Calculated properties

formula	method	remark	distance to the nearest N atom (at the easiest hop's saddle) [Å]	height above the clean surface's outermost atom (at the easiest hop's saddle) [Å]	Bader charge (at the easiest hop's saddle) [e]	magnitude of its Hirshfeld spin moment (at the easiest hop's saddle) [μB]
a single Ta adatom on bare ZrN(100)	r²SCAN+rVV10	the program warned about an electronic state	2.01	1.67	0.35	0.34